(101)-oriented Sr$_{4}$SnP surface (P4/mmm), film thickness 4.4 Å by DFT-PBEsol -> specific surface energy 0.44 J m⁻²
CdHgS2 (I-42d), (110) surface, 4.1 Å film by DFT-r2SCAN -> specific surface energy 0.29 J m⁻²
(100)-oriented Ti$_{6}$IrCo surface (I4/mmm), film thickness 8.5 Å by DFT-PBEsol -> specific surface energy 2.00 J m⁻²
(110)-oriented FeW$_{3}$ surface (Fm$\bar{3}$m), film thickness 8.7 Å by DFT-PBEsol -> specific surface energy 3.24 J m⁻²
(10$\bar{1}$0)-oriented Y$_{3}$PdZn$_{3}$Si$_{2}$ surface (P$\bar{6}$2m), film thickness 17.6 Å by DFT-HSE06 (remark: doubtful: it includes the strain energy of another functional's geometry) -> specific surface energy 1.50 J m⁻²
(11$\bar{2}$0)-oriented ScTe surface (P6$_{3}$/mmc), film thickness 6.1 Å by DFT-r2SCAN -> specific surface energy 0.72 J m⁻²
(110)-oriented Ba$_{8}$Pt$_{3}$Pd$_{2}$ surface (C2/m), film thickness 15.3 Å by DFT-PBEsol -> specific surface energy 0.46 J m⁻²
TiWCr2N2 (P4mm), (110) surface, 4.1 Å film by HSE12+SOC (remark: doubtful: it includes the strain energy of another functional's geometry) -> specific surface energy 2.24 J m⁻²
(101)-oriented MgTi surface (P4/nmm), film thickness 8.2 Å by PET-OMat-S (machine-learned potential) -> specific surface energy 1.22 J m⁻²
L12 TiAl3 (Pm-3m), (111) surface, 9.1 Å film by DFT-r2SCAN -> specific surface energy 1.11 J m⁻²
(11$\bar{2}$0)-oriented Mo$_{2}$CoNi$_{2}$Si$_{4}$ surface (P$\bar{3}$m1), film thickness 7.5 Å by DFT-HSE06 (remark: doubtful: it includes the strain energy of another functional's geometry) -> specific surface energy 1.98 J m⁻²
(110)-oriented VRuRhZn surface (F$\bar{4}$3m), film thickness 4.2 Å by HISS+SOC (remark: doubtful: it includes the strain energy of another functional's geometry) -> specific surface energy 2.57 J m⁻²
CsRbH2Cl4 (I422), (100) surface, 14.3 Å film by SG4 (remark: doubtful: it includes the strain energy of another functional's geometry) -> specific surface energy 0.08 J m⁻²
NbRh2Zn (I4/mmm), (100) surface, 8.1 Å film by DFT-r2SCAN -> specific surface energy 2.44 J m⁻²
(11$\bar{2}$0)-oriented Hf$_{4}$InC$_{2}$Sb surface (P$\bar{6}$m2), film thickness 8.3 Å by DFT (LDA) (remark: doubtful: it includes the strain energy of another functional's geometry) -> specific surface energy 2.35 J m⁻²
Ti5MoMn6 (Immm), (001) surface, 18.7 Å film by DFT-r2SCAN (remark: doubtful) -> specific surface energy 1.68 J m⁻²
(10$\bar{1}$1)-oriented VCu$_{2}$ surface (P6/mmm), film thickness 10.0 Å by DFT-r2SCAN -> specific surface energy 2.15 J m⁻²
Pb3Sn2SeTe4 (I4/mmm), (110) surface, 6.3 Å film by r2SCAN+rVV10 -> specific surface energy 0.27 J m⁻²
(001)-oriented IrSbTe surface (P2$_{1}$3), film thickness 12.8 Å by PET-MAD-S 1.6 (machine-learned potential) -> specific surface energy 1.09 J m⁻²
(11$\bar{2}$0)-oriented HfIrGe surface (P6$_{3}$mc), film thickness 10.6 Å by MS-B86bl (remark: doubtful: it includes the strain energy of another functional's geometry) -> specific surface energy 1.49 J m⁻²
V (Im-3m), (10-10) surface, 11.1 Å film by DFT (LDA) (remark: doubtful: it includes the strain energy of another functional's geometry) -> specific surface energy 2.99 J m⁻²; vs experiment: V (bcc, Im-3m): mean surface energy = 2.5 J/m²
(110)-oriented LaY$_{3}$In$_{2}$ surface (Pmc2$_{1}$), film thickness 4.7 Å by BEEF-vdW (remark: doubtful: it includes the strain energy of another functional's geometry) -> specific surface energy 1.06 J m⁻²
(001)-oriented MgV$_{5}$Ru$_{6}$ surface (Immm), film thickness 6.3 Å by HSE12s (remark: doubtful: it includes the strain energy of another functional's geometry) -> specific surface energy 3.14 J m⁻²
(101)-oriented BeCu$_{2}$I$_{4}$ surface (I$\bar{4}$2m), film thickness 5.3 Å by DFT (LDA) (remark: doubtful: it includes the strain energy of another functional's geometry) -> specific surface energy 0.21 J m⁻²
(110)-oriented Pd$_{4}$Au$_{4}$Bi surface (I4/mmm), film thickness 12.3 Å by PET-OMAD-S (machine-learned potential) -> specific surface energy 1.38 J m⁻²
Ta5Ni8 (R-3m), (10-11) surface, 12.2 Å film by vdW-DF3-opt2 (remark: doubtful: it includes the strain energy of another functional's geometry) -> specific surface energy 2.79 J m⁻²
(100)-oriented YPd$_{2}$Ge$_{2}$ surface (I4/mmm), film thickness 6.3 Å by MACE-MPA-0 (machine-learned potential) -> specific surface energy 1.16 J m⁻²
(100)-oriented NbFeNi$_{2}$ surface (I4/mmm), film thickness 3.6 Å by DFT-HSE06 (remark: doubtful: it includes the strain energy of another functional's geometry) -> specific surface energy 2.28 J m⁻²
(100)-oriented NbWMo$_{2}$ surface (Immm), film thickness 7.9 Å by r2SCAN+SOC -> specific surface energy 3.62 J m⁻²
GdPt2Ge2 (P4/nmm), (100) surface, 6.4 Å film by PET-OMat-S (machine-learned potential) -> specific surface energy 1.59 J m⁻²
(110)-oriented TiTaMnIr surface (F$\bar{4}$3m), film thickness 8.7 Å by rMS-RPBEl (remark: doubtful: it includes the strain energy of another functional's geometry) -> specific surface energy 2.32 J m⁻²
(100)-oriented K$_{3}$F$_{2}$Br surface (Immm), film thickness 6.4 Å by r2SCAN+SOC (remark: doubtful: it includes the strain energy of another functional's geometry) -> specific surface energy 0.33 J m⁻²